Computed values

| compound | system | functional | remark | Bader charge of N (ground state) [e] |
|---|---|---|---|---|
| bare (0001)-oriented β-Si3N4 surface | surface N atom (bonded to 2 Si, and to C of the adsorbate; 0.4 Å below the adsorbate-free surface's top heavy atom) beside intact adsorbed CO, θ = 0.67 nm⁻² | r²SCAN on r²SCAN+rVV10 geometries | the surface is metastable, as it has a lower form | -1.91 |